DFT results

Cs3Rb2AuBiSb in #160 was studied in PBEsol, where its hole eff. mass (directional harmonic avg.) equals 0.859 m_0. Within PBEsol, Na2MgH4 in #139 (remark: doubtful) is found to have a hole eff. mass (directional harmonic avg.) of 0.964 m_0. CdGe2O2Cl2 in #12 was studied in rev-vdW-DF2, where its hole eff. mass (directional harmonic avg.) equals 1.877 m_0. Within AK13, Cd2Al2S2Se3 in #164 is found to have a hole eff. mass (directional harmonic avg.) of 0.621 m_0. Within r2SCAN+D3(BJ)-ATM, Mg4Se2I3Br in #8 is found to have a hole eff. mass (directional harmonic avg.) of 0.612 m_0. C7H8S in #4 (+1.2% biaxial strain parallel to (010)) was studied in r2SCAN+D3(BJ), where its hole eff. mass (directional harmonic avg.) equals 5.259 m_0, its strain energy equals 0.079 meV atom⁻¹ and its direction-averaged in-plane stress σip (positive for tension) equals 0.053 GPa. Within HSE06, KLiCrO4 in #82 (+2% biaxial strain parallel to (001)) (remark: doubtful) is found to have a hole eff. mass (directional harmonic avg.) of 6.293 m_0. Within LDA, a two-dimensional (2D) nanosheet of Sn4Se3Te (biaxially strained in plane by +2.25%) is found to have a hole eff. mass (directional harmonic avg.) of 0.277 m_0.